r2SCAN+rVV10 gives the reaction O-H* + Ru(cymene)(chd) → O-Ru(chd)(cymene·H)* (Ru(cymene)(chd) = (1,3-cyclohexadiene)(p-cymene)ruthenium) on amorphous HfO2 with 6.7 OH/nm² (1.19 nm² cell) (remark: not checked against measurements; one patch of a glass that a learned potential made) a ΔE_rxn (separated reactants → adsorbed products) of -0.30 eV.
r2SCAN+rVV10 predicts that the reaction BuNH2 → C4H10N* + H* (by N-H scission, opening one of the surface's Si-O bonds; BuNH2 = butylamine) on methylated amorphous SiO2 with 2.8 × 10¹⁴ Si-CH3/cm² and 1.4 × 10¹⁴ OH/cm² (SiOCH model) (1.45 nm² cell) (remark: one patch of a glass that a learned potential made; the slab may have a lower form) has a Bader charge of the reacting O atom at the transition state of -1.57 e, a Bader charge of the reacting Si atom at the transition state of 3.19 e, a Bader charge of the reacting N atom at the transition state of -1.34 e and a Bader charge of the reacting H atom at the transition state of 0.50 e.
RPBE on rescaled r2SCAN geometries predicts that interstitial H in wolfram in Im-3m (under 1 bar of H2, if no compound forms) has a log₁₀ ceq (dissolved H atoms per host atom, T = 100 °C) of -18.0, a log₁₀ ceq (dissolved H atoms per host atom, T = 400 °C) of -11.3 and a log₁₀ ceq (dissolved H atoms per host atom, T = 800 °C) of -8.2.
r2SCAN+rVV10 gives MoO2Cl2 adsorbed on a full inhibitor layer of ethanol (bound by EtOH → C2H5O* + ½ H2; 4.2 per nm²) on bare platinum(111) (1.67 nm² cell) (remark: not checked against measurements; the reference layer relaxed to a lower form) an energy of molecular adsorption, with negative values meaning bound of -0.74 eV.
B3LYP-D4/C-PCM gives the first intermediate in the aqueous cleavage of the Si-N bond of Si(NH2)3-N(SiH3)2 (a cluster model of silicon nitride) by acid hydrolysis with H3O⁺ (3 further explicit waters, etchant at 1 mol/L, associative path; at this point: adduct) a silicon–nitrogen separation along the bond to the leaving group of 1.753 Å, a new-bond length d(Si–O) of 1.901 Å and an angle between the newly bound group and the leaving group at the reaction center of 92 degrees.
CCSD(T)//ωB97X-D3(BJ) gives ScCl(SH)⁺ formation from gas-phase ScCl2(SH) (e⁻ + ScCl2(SH) → ScCl(SH)⁺ + Cl + 2e⁻) (remark: not checked against measurements) a thermodynamic energy threshold E_thr at 0 K of 12.17 eV.
BEEF-vdW on rev-vdW-DF2 geometries gives an ordered monolayer of the alcohol C18H38O (R-OH → RO* + ½ H2, R = octadecyl) on (110) face of bare molybdenum (4.09 molecules per nm², 2 per cell) (remark: not checked against measurements) an energy of reaction per attached molecule starting from the unfunctionalised substrate and the gas (negative if downhill) of -2.59 eV and a bare-substrate work function of 4.80 eV.
DFT-PBEsol predicts that rutile-type TiO2 ((110) film strained 25% of the way to the lattice of MoO2, space group Imma, the ideal rutile cell's axes a ≤ b) (remark: the same calculation in PBEsol on the r2SCAN+rVV10 structure missed its lab check) has a clamped-ion permittivity ε∞,a of 7.04, an optical dielectric constant along the b axis of 7.04 and an optical permittivity ε∞ along c of 8.69.
r2SCAN+rVV10 gives the band of the bend of CH bonded to two C (the 3rd highest in wavenumber of 8 such; 2 modes per cell) at the reacting site after the step aniline → NHPh* + H* (aniline dissociates at a bond to H) on clean (111) surface of copper (0.9 nm² cell) (remark: not checked against measurements; the product may have lower forms) an infrared intensity per cell for polarization perpendicular to the surface of 0.2 km/mol.
r2SCAN with a full core hole gives an O atom (neighbours Ga at 1.84 Å (which has 4 O), Ga at 1.92 Å (4 O), In at 2.24 Å (5 O), In at 2.46 Å (6 O); 3.13 Å from the defect) at an O vacancy (charge +2; the missing O was bonded to 1 In, 1 Ga and 1 Zn; nearest metals Zn at 1.7 Å, In at 2.1 Å, Ga at 2.9 Å, Zn at 3.2 Å and Zn at 3.5 Å) in amorphous InGaZnO4 cooled from the melt at 270 K/ps (remark: such values missed their lab check; a learned potential made the glass; includes a lasting rearrangement of the glass) an O K-edge absorption onset shift relative to the same atom without the defect of -0.13 eV and an O K-edge absorption centroid shift relative to the same atom without the defect of 0.14 eV.
DFT-PBEsol predicts that the band of the N-C stretch of CH2 bonded to C and N (mixed with the N-C stretch of CH3 bonded to N; skeletal bend at Si bonded to four N; the highest in wavenumber of 3 such; one mode per cell) at the reacting site after the step Hf(NEtMe)4 → Hf(NEtMe)3* + NEtMe* on bare (0001) facet of β-phase Si3N4 (1.5 nm² cell) (remark: the product may have lower forms) has a mean bond distance of the stretching bonds of 1.447 Å.
r2SCAN on HSE06 geometries gives S on Si's site next to interstitial Cl in diamond cubic Si in Fd-3m (charge 0, spin 1/2, about Cs symmetry, nucleus: Cl with 1 Si at 2.09 Å, part of the defect, 2.76 Å from the atom with the most spin) a ³⁵Cl nuclear quadrupole coupling constant e²qQ/h of -36.7 MHz and a net unpaired spin inside the atomic Voronoi polyhedron of 0.026 electrons.
binary-encounter-Bethe (BEB) theory on Hartree-Fock orbitals with an ωB97M-V threshold gives gaseous SiCl2(thf) (name: dichloro(tetrahydrofuran)silicon) (remark: not checked against measurements) an electron-impact ionization rate constant (Maxwellian EEDF, Te = 2 eV) of 6.6e-16 m³/s, an electron-impact ionization rate constant (Maxwellian EEDF, Te = 3 eV) of 4.6e-15 m³/s, an electron-impact ionization rate constant (Maxwellian EEDF, Te = 5 eV) of 2.8e-14 m³/s and an electron-impact ionization rate constant (Maxwellian EEDF, Te = 10 eV) of 1.4e-13 m³/s.
r2SCAN ΔSCF gives an O atom (neighbours Zn at 1.99 Å (which has 4 O), Zn at 2.03 Å (4 O), Zn at 2.05 Å (4 O), In at 2.11 Å (5 O)) in amorphous 1:3:2 indium-gallium-zinc oxide (defect-free, quenched sample 5) (remark: not checked against measurements; a learned potential made the glass) a XPS chemical shift ΔEb of the O 1s level relative to its mean in the defect-free film of -0.31 eV.
DFT-r2SCAN predicts that F-43m InAs with [Zn_In] = 1.1×10²¹ cm⁻³ (6.25% of In sites) (periodic array of neutral dopants, at the undoped r2SCAN+rVV10 lattice) (remark: not checked against measurements) has a change in the Fermi level's distance below the VBM on including SOC (rigid bands of the undoped host holding as many holes) of 0.102 eV.
DFT-r2SCAN predicts that Al on Ir's site at the top of the slip by 1/6[11-2] on (111) in Ir in Fm-3m (remark: not checked against measurements) has a ΔE_seg (site adjacent to the fault plane, nearest position, negative = segregation favored) of -0.081 eV, a minimum segregation energy among sites near the fault, negative if attractive of -0.103 eV and a change in fault energy per 1% of sites, estimated for a dilute random solid solution of -6.5 mJ/m².
DFT-r2SCAN gives an extra H atom in amorphous Ti42Si8N50 (mean over cells, at the most stable site) (remark: a learned potential made the glass) a distance from H to the nearest host atom of 1.82 Å and a coordination number of H of 3.
r2SCAN+rVV10 predicts that HF-adsorbed GaAs(110) (surface density 4.4 HF nm⁻², no preadsorbed species) (1.35 nm² cell) (remark: from a provisional projection) has an average ICOHP of the H-As bonds for added H coordinated to 1 As of -6.17 eV and a mean ICOBI per H–As bond, added H with 1 As neighbors of 0.94.
RPBE-D3//r2SCAN+rVV10 gives SiH2(NEt2)2 adsorbed on fluorinated wurtzite ZnO(10-10), with 11.9 F per nm² (coverage 0.50 per nm², intact) (remark: not checked against measurements; the surface is metastable, as it has a lower form; a bond of the surface opens) an adsorption energy (negative if bound) of -1.57 eV.
r2SCAN+rVV10 predicts that SiCl2 on the bare (101) surface of anatase TiO2 (coverage 0.86 per nm², intact) (remark: the gap nearly closes, so it's sensitive to the cell and method) has a Bader net charge on the adsorbed molecule or its fragments of 1.65 e and an adsorption-induced change in vacuum level, ΔE_vac of -0.43 eV.
rev-vdW-DF2 gives substitutional CH3 on the S site in a freestanding 2H-WS2 monolayer (remark: the same atoms are lower as another defect; a lower bound, as the guest's own compounds aren't counted; not checked against measurements) a neutral formation energy, W-rich, with C from graphite and H from H2 gas of 2.15 eV and a neutral formation energy, S-rich, with C from graphite and H from H2 gas of 3.39 eV.
r2SCAN + Boltzmann transport with a constant mean free path predicts that intermetallic Hf3Nb2Ga3 in P6_3/mcm (r2SCAN structure) (remark: this method missed its lab check; a component's sign depends on the scattering that is assumed) has a low-field Hall coefficient R0 for H ∥ a at T = 295 K of -8.92 ×10⁻¹⁰ m³/C, an ordinary weak-field Hall coefficient at 295 K with the field along the c axis (negative for electron-like carriers) of -5.49 ×10⁻¹⁰ m³/C and an ordinary Hall coefficient R0 in the weak-field limit at 295 K, averaged over directions (negative for electron-like carriers) of -7.78 ×10⁻¹⁰ m³/C.
DFT-HSE06 gives V_O + H near the interface of a-HfO2 on a-InGaZnO4 (2.4 Å into the amorphous InGaZnO4 from interface 1) (remark: one site in one model; includes a wider rearrangement of the stack; a lower structure may be missing; the passivant doesn't stay bonded at the defect; its depth differs with its charge; not checked against measurements) an energy of reaction for passivation, atoms referenced to H2 molecules, Fermi energy at midgap of a-InGaZnO4 (negative = exothermic) of -2.22 eV.
r2SCAN+rVV10//rev-vdW-DF2 predicts that HCHO* → CH2* + O* on the Sc/Si-terminated ScSi(010) surface (lattice constants c < a < b) (remark: the same calculation in rev-vdW-DF2 missed its lab check) has an activation energy from the adsorbed reactant of 1.29 eV and an Ea,app (from the gas-phase reactant) of -1.01 eV.